Calculated properties

Within r²SCAN, Cs2C3HO3N3·2H2O (Imm2) is found to have an effective hole mass along the crystallographic c axis of 4.9 m_e and a hole mass along the a-axis of 18 m_e.

C₅H₄AgN₅O₄ (P2₁/c, no. 14) was studied in r2SCAN+rVV10, where its mean net atomic charge of Ag from Bader analysis equals 0.67 e, its mean net atomic charge of C from Bader analysis equals 0.90 e, its mean net atomic charge of O from Bader analysis equals -0.74 e, its mean net atomic charge of N from Bader analysis equals -0.68 e and its mean net atomic charge of H from Bader analysis equals 0.29 e.

Within HSE06, Na₂CeCdSe₄ (P2/m, no. 10) is found to have a calculated VBM–CBM gap of 1.49 eV.

TlIn₂NpO₈ (Cmmm, no. 65) was studied in r²SCAN, where its b-axis hole mass mh,b equals 1.1 m_e, its effective hole mass along the crystallographic c axis equals 1.2 m_e and its hole mass along the a-axis equals 2.9 m_e.

Within r²SCAN, WPd₃Pt₄ (I4/mmm, no. 139) is found to have an optical absorption per unit volume of a small spherical particle in water between 400 and 700 nm of 11 μm²/μm³ and an optical absorption per unit volume of a small spherical particle in water between 700 and 1350 nm of 2.6 μm²/μm³.

Within r2SCAN+rVV10 shifted to the HSE06 gap, TcPoF₆ (C2/m, no. 12) is found to have a calculated absorption edge offset above Eg of 0.13 eV, a direct-transition absorption onset at α = 10 × 10⁴ cm⁻¹ of 3.35 eV, a direct absorption coefficient at 589 nm of 3.7 per μm and an ideal solar cell efficiency for a 0.5 μm thick absorber with direct absorption only of 19.1 %.

Within r²SCAN, SrMg₃Pt₂ (C2/m, no. 12) is found to have an interband imaginary permittivity ε″ at 3 eV of 7.5 and an interband imaginary permittivity ε″ at 5 eV of 3.3.

Co₂ZrSn (P6₃/mmc, no. 194) was studied in r²SCAN, where its number of 3d electrons per cobalt atom in filled states equals 7.8, its centroid of the occupied Co 3d PDOS (EF = 0) equals -2.29 eV, its number of 4d electrons per zirconium atom in filled states equals 3.2, its centroid of the occupied Zr 4d PDOS (EF = 0) equals -2.29 eV, its number of 5s electrons per tin atom in filled states equals 1.4 and its centroid of the occupied Sn 5s PDOS (EF = 0) equals -8.35 eV.

Within r2SCAN+rVV10, K₂PbUTe₄ (P2/m, no. 10) is found to have a nearest-neighbour U–Te distance of 3.03 Å, a nearest-neighbour Pb–Te distance of 3.23 Å and a nearest-neighbour K–Te distance of 3.43 Å.

Within r²SCAN, MgZn₃Al₃ (P6₃/m, no. 176) is found to have a mean atoms-in-molecules (AIM) basin volume for Mg of 6.1 Å3, a mean atoms-in-molecules (AIM) basin volume for Zn of 19.9 Å3 and a mean atoms-in-molecules (AIM) basin volume for Al of 15.7 Å3.

PuBrF (P4/nmm) was studied in HSE06, where its calculated VBM–CBM gap equals 0.55 eV.

Within r²SCAN, Sc₃Zn₃Ga₂ (Cmcm, no. 63) is found to have a formation energy from the elements of -0.50 eV/atom.

Pd₂Zn₅ (C2/c, no. 15) was studied in r²SCAN, where its mean atoms-in-molecules (AIM) basin volume for Pd equals 17.3 Å3 and its mean atoms-in-molecules (AIM) basin volume for Zn equals 12.7 Å3.

Within r²SCAN, Ca4LuO(BO3)3 (Cm) is found to have an effective mass of electrons of 0.63 m_e.

Within r2SCAN shifted to the HSE06 gap+SOC, NaPbIF2 (Cmcm) is found to have a refractive index n (λ → ∞) of 2.03, an ion-clamped dielectric constant of 4.14, an index of refraction n for 589 nm light of 2.13, a birefringence in the long-wavelength limit of 0.113, a 589 nm birefringence of 0.151 and an Abbe value of 14.

Within r2SCAN+SOC, MnF₂ (Pbcn, no. 60) is found to have a magnetocrystalline anisotropy coefficient of 0.17 MJ/m³ and a magnetic anisotropy energy (MAE) of 0.041 meV per magnetic atom.